Crystal; Space group; System; Functional; Remark; Result
Hf4TiN5; R-3m; -; SevenNet-l3i5 (machine-learned potential); -; lowest optical phonon at the zone centre (negative if imaginary) 69.20 cm⁻¹
orthorhombic ordered Mg0.5Zn0.5O; Pmn21; -; rigid-ion Morse (force field); without LO-TO splitting; top optical phonon 690 cm-1
tetragonal KLaSn2O6; P4/mmm; -; GGA-PBEsol; without LO-TO splitting; top optical phonon 732 cm-1
trigonal ordered Ta0.5Nb0.5N; P3m1; -; vdW-DF-C09; -; "density of states within about 0.2 eV of the Fermi level 0.247 states/eV per atom; mean Fermi velocity 3.220 10⁵ m/s"
HfGeTi2O8; P422; at 10 GPa; GGA-PBE; -; change in volume -4.420 %
cubic ordered Na0.5Rb0.5Au; Fm-3m; -; GGA-PBE; -; volume 30.4 Å³/atom
WMoS4; -; sheet, +1.5% biaxial strain in its plane; GGA-PBEsol; -; ionization energy 5.83 eV
Sn3Si2Ge5; R3m; +1.6% uniaxial strain along [0001], other dimensions held; GFN1-xTB (tight binding); -; "energy relative to the unstrained cell 2.373 meV/atom; uniaxial stress, positive in tension 1.785 GPa"